First-principles data

hexagonal GaN, Zn_Ga-Mn_Ga complex, charge state +1, S = 1, approximately Cs symmetry | DD-PBE0 on HSE06 geometries | net spin on all the Ga atoms: 0.10 electrons | net spin on all the Mn atoms: 2.07 electrons | net spin on all the N atoms: -0.17 electrons | net spin on all the Zn atoms: 0.01 electrons
zinc-blende GaP (F-43m), Mg on Ga's site next to Zn on Ga's site, charge -1, spin 1/2, about Cs symmetry | DD-PBE0 on HSE06 geometries (remark: probably depends on the cell's size) | net spin on all the Ga atoms: 0.07 electrons | net spin on all the Mg atoms: 0.03 electrons | net spin on all the P atoms: 0.87 electrons | net spin on all the Zn atoms: 0.03 electrons
monoclinic Ga2O3, O_i-Ti_Ga complex, charge state 0, total spin 1/2, Ga site with CN = 6 (avg. Ga–O 2.00 Å), point group ≈ C1 | r2SCAN on HSE06 geometries (remark: this charge is never the stable one) | net spin on all the Ga atoms: -0.01 electrons | net spin on all the O atoms: 1.04 electrons | net spin on all the Ti atoms: -0.02 electrons
α-quartz SiO2, P_Si-Ga_Si complex, q = +1, S = 1/2, approximately C1 symmetry | HSE06 hybrid DFT (remark: HSE06, which gave the structure, may spread the hole too far) | net spin on all the Ga atoms: -0.01 electrons | net spin on all the O atoms: 1.02 electrons | net spin on all the P atoms: 0.00 electrons | net spin on all the Si atoms: -0.01 electrons